Q: What does PBEsol+DMFT give for Cr substituting for Ga in beta-GaS in P63/mmc (1 in 16)?
A: The maximum dynamically screened moment of a d shell in the paramagnetic state is 3.307 μB and the largest instantaneous d-electron local moment is 3.540 μB.

Task: estimate the PBEsol+DMFT result for V substituting for Co in MnCo2Sn in Fm-3m (1 in 16).
Answer: maximum dynamically screened moment of a d shell in the paramagnetic state 3.567 μB and largest instantaneous d-electron local moment 3.712 μB

Q: What does PBEsol+DMFT give for Rh substituting for Mg in Mg2C in Fm-3m (3.85% Rh) (remark: doubtful: the cell's symmetry or starting geometry may have kept it from a lower structure)?
A: The maximum dynamically screened moment of a d shell in the paramagnetic state is 0.483 μB and the largest instantaneous d-electron local moment is 1.133 μB.

Q: What does PBEsol+DMFT give for Cr2Rh3Pt4(100) surface in C2/m (8.1 Å thick film) (remark: not the ground state)?
A: The maximum dynamically screened moment of a d shell in the paramagnetic state is 4.015 μB and the largest instantaneous d-electron local moment is 4.161 μB.